First-principles data

DFT-HSE06 run on Li2ZnSiS4 (space group No. 82) finished: calculated minimum direct band gap = 4.57 eV, ρ_calc = 2.51 g/cc, energy above the convex hull of competing phases = -24 meV per atom
DFT-r2SCAN run on lithium tetrahydridoberyllate (space group No. 112) finished: r2SCAN-calculated ε_inf = 2.04
DFT-PBE run on LiTaO2 (space group P63/mmc) finished: ρ_calc = 9.39 g/cc, energy above the convex hull of competing phases = -8 meV per atom, cohesion energy = 6.36 eV per atom
DFT-r2SCAN run on Y2Rh3Si2 (space group No. 55) finished: volume per atom = 17.3 Å^3/atom